Computed values

PBEsol gives HfO2: polar orthorhombic HfO2 with 3 Si and 1 H added, and 3 Hf removed, in charge state −1, structure 5ef5e3 an energy relative to the initial configuration of -1.38 eV.

PBEsol predicts that Si: the Si(001) surface with 1 As, 1 P, 1 Si and 2 H added, structure 29b62d has an energy relative to the initial configuration of 0.92 eV.